Calculated properties

At the HSE06 hybrid DFT level, tetragonal IrTi2 (space group I4/mmm) shows a calculated band gap of 0.00 eV.
At the GLLB-SC level, SnSiO4 (space group I-4) (+4.5% biaxial strain in the (001) plane) shows a calculated band gap of 6.67 eV.
According to DFT (PBEsol), tetragonal Ga3Y6Mg2Si (space group I4mm) ((001) plane strained biaxially by -2.4%, remaining dimensions unchanged) has a calculated band gap of 0.00 eV.
According to HSE06 hybrid DFT, tetragonal Sn4AuRu (space group P4/mmm) has a calculated band gap of 0.00 eV.
At the HSE06 hybrid DFT level, rhombohedral LiNaRbP (space group R3m) shows a calculated band gap of 0.61 eV.
At the optB88-vdW level, tetragonal Al3NiPd2 (space group P4/mmm) shows a calculated band gap of 0.00 eV.
According to HSEsol, rhombohedral ordered CdS0.5Se0.5 (space group R3m) (-3% (0001) biaxial strain) has a calculated band gap of 1.39 eV.
According to r2SCAN meta-GGA, tetragonal YSbV2O8 (space group I-4m2) has a calculated band gap of 2.43 eV.